First-principles data

When Nb10Sn3Ge3 in Fmm2 is calculated with r2SCAN, the colour CIELAB (L*) is 78, the colour CIELAB (a*) is 1, the colour CIELAB (b*) is 3 and the colour CIELAB (C*) is 3.
When RbVH2P2O6 in Cmc2_1 is calculated with r2SCAN+U, the field gradient Vzz (Rb) is -0.89 ×10²¹ V/m², the field gradient's asymmetry (Rb) is 0.65, the quadrupole coupling size (Rb) is 2.88 MHz, the highest NQR line (Rb) is 1.54 MHz, the field gradient Vzz (V) is 7.06 ×10²¹ V/m² and the field gradient's asymmetry (V) is 0.89.
We ran r2SCAN on GaIr6Ru in P4/mmm and found that its elastic constant (C11) is 536 GPa, its elastic constant (C12) is 236 GPa, its elastic constant (C13) is 233 GPa, its elastic constant (C33) is 511 GPa, its elastic constant (C44) is 188 GPa and its elastic constant (C66) is 233 GPa.
We ran r2SCAN+SOC on γ-aluminum hydride and found that its valence spin splitting is 0.00 meV, its valence spin splitting coefficient α is 0.00 eV Å, its conduction spin splitting is 0.00 meV and its conduction spin splitting coefficient α is 0.00 eV Å.
When Mg3Y2Ca in P4/mmm is calculated with r2SCAN, the unscreened plasma energy of free electrons is 3.49 eV, the least unscreened plasma energy over polarisations is 3.17 eV, the lowest plasmon is 10.89 eV, the plasmonic quality −ε1/ε2 at 633 nm is 0.27, the sunlight absorbed by an opaque piece is 41 % and the daylight through a 10 nm film is 33 %.
When Sn2Ni4Ca in I4/mcm is calculated with r2SCAN, the shear modulus is 35.1 GPa, the Young's modulus is 96.0 GPa, the Poisson ratio is 0.37, the density is 7.48 g/cm³, the hydrostatic bulk modulus is 119 GPa and the universal anisotropy index is 2.0.
We ran r2SCAN on YbRhC2O6 in P-1 and found that its computed whole band gap of the insulating spin is 2.05 eV.
We ran r2SCAN+U on Ti4Cu3BaO12 in Im-3 and found that its net magnetic moment is 0.00 μB per atom.
When WTl3O3F3 in R3 is calculated with r2SCAN, the formation energy is -2.08 eV per atom.
When Ni2BaSb2 in C2/m is calculated with r2SCAN, the mean Bader basin volume (Ba) is 26.9 Å³, the mean Bader basin volume (Ni) is 15.7 Å³ and the mean Bader basin volume (Sb) is 28.9 Å³.
When Dy2RhSi3 in P63/mmc is calculated with r2SCAN, the absorption of a small sphere in water (400 to 700 nm) is 14 μm²/μm³ and the absorption of a small sphere in water (700 to 1350 nm) is 5.5 μm²/μm³.
We ran r2SCAN on SrMg2CrH8 in P-3m1 and found that its mean Bader charge (Sr) is 1.55 e, its mean Bader charge (Mg) is 1.66 e, its mean Bader charge (Cr) is 0.75 e and its mean Bader charge (H) is -0.70 e.